First-principles data

an O vacancy in amorphous Sn-Zn oxide (Sn:Zn = 1:2), mean over sites / HSE06 (remark: a learned potential made the glass; not checked against measurements) / lowest single-hop barrier (charge +2, the vacancy moves): 0.51 eV
amorphous indium zinc oxide (In:Zn = 1:1 in atomic ratio) with interstitial oxygen, averaged over sites / HSE06 (relaxed in HSE06) (remark: a learned potential made the glass; not checked against measurements; it may sooner change its charge at most sites; a lower hop is often missed; the sites that gave a value needn't be typical) / lowest single-hop barrier (charge -2, the spare oxide ion moves on): 0.75 eV
substitutional F at the O site in amorphous InGaZnO4 quenched at 3 K/ps, averaged over sites / HSE06 (remark: a learned potential made the glass; not checked against measurements; a lower hop is often missed; one hop doesn't show how mobile it is) / lowest single-hop barrier (charge +1, F moves to another place): 1.63 eV
single H substituting for one O in amorphous Ga–Sn oxide of composition Ga:Sn = 1:1, averaged over sites / HSE06 (remark: a learned potential made the glass; not checked against measurements) / lowest single-hop barrier (charge +1, from H on metal to a hydroxyl): 1.14 eV
interstitial F in amorphous In-Ga oxide (In:Ga = 2:1), mean over sites / DD-PBE0 (remark: a learned potential made the glass; not checked against measurements; a lower hop is often missed; one hop doesn't show how mobile it is) / lowest single-hop barrier (charge -1, F moves to another place): 0.97 eV
F_O defect in a-In-Ga-O (In/Ga = 1/1), averaged over sites / HSE06 (remark: a learned potential made the glass; not checked against measurements; a lower hop is often missed; one hop doesn't show how mobile it is) / lowest single-hop barrier (charge +1, F moves to another place): 1.25 eV
an O vacancy in amorphous In-Al oxide (In:Al = 2:1), mean over sites / r2SCAN (remark: a learned potential made the glass; not checked against measurements) / lowest single-hop barrier (charge +2, the vacancy moves): 0.57 eV
interstitial Cl in amorphous In-Ga-Zn-O with an In:Ga:Zn atomic ratio of 2:1:2, averaged over sites / HSE06 (remark: a learned potential made the glass; not checked against measurements; a lower hop is often missed; one hop doesn't show how mobile it is) / lowest single-hop barrier (charge -1, Cl moves to another place): 1.33 eV